[PBE0@PBE] Hg₃Mg₅S₇Se in #156, -2% biaxial strain in the (0001) plane: calculated energy band gap = 2.2 eV
[OFR2] POCl₃ in #31, at 3 GPa: calculated direct band gap = 4.853 eV
[DFT (PBEsol)] Sr2LuBiO6 in C2/m, +1.6% biaxial strain in the (010) plane: E_strained − E_unstrained = 5.667 meV atom⁻¹, ⟨σ∥⟩ (tension positive) = 4.050 GPa
[r2SCAN meta-GGA] Sr₄Au₃Sb in #139, -1% biaxial strain in the (001) plane: unit-cell edge length a = 5.445 angstrom, lattice parameter c = 15.55 angstrom, density = 7.659 g/cm3, mean NN distance = 3.300 angstrom, shortest Sb nearest-neighbour distance = 3.367 angstrom, distance from Sb to its farthest first-shell neighbor = 3.367 angstrom
[PBEsol+SOC] MnFe₂Al₃ in #65: magnetic moment per atom = 0.5 μ_B/atom
[vdW-DF] alpha-N in Pa-3 (remark: doubtful): directional harmonic mean hole mass ⟨1/mh*⟩⁻¹ = 8.176 m_e
[r2SCAN meta-GGA] SrAg₂S₂ in #15: electron effective mass m* = 0.29 m_e
[DFT (PBEsol)] La6InGe2 in P-62m: D(E) averaged from about 0.2 eV below to about 0.2 eV above EF = 1.068 states/eV per atom, G_VRH = 17.69 GPa, aggregate Young's modulus Y (VRH) = 47.66 GPa, elastic constant C11 = 75.89 GPa, elastic constant C12 = 44.20 GPa, elastic constant C13 = 41.27 GPa
[HSE12s] La₂Ni₁₇ in #166, on the lattice of La2Fe17: D(E) averaged from about 0.4 eV below to about 0.4 eV above EF = 0.287 states/eV per atom, electron spin polarization in an energy window around EF = -25.86 %, largest on-site spin moment = 1.066 μ_B
[SevenNet-0 (machine-learned potential)] MnAl₅ in #189: E_form = -0.1 eV per atom
[PBEsol+DMFT] RbRuO₃ in #166: largest screened d-shell local moment in the paramagnetic phase = 0.283 μ_B, largest unscreened (instantaneous) d-shell local moment = 1.619 μ_B, m*/m_band = 1.254
[r2SCAN meta-GGA] Sc₂FeZn₄Ge₂ in #139: transverse acoustic velocity vT in polycrystalline form = 2.917 km/s, θD from elastic constants = 376.3 K